Q: What does r2SCAN meta-GGA give for SrZrSe3 (Pnma) (remark: no self-trapped carrier was found)?
A: The electron self-trapping energy is 0.00 eV and the self-trapping energy of an electron on a metal or metalloid is 0.00 eV.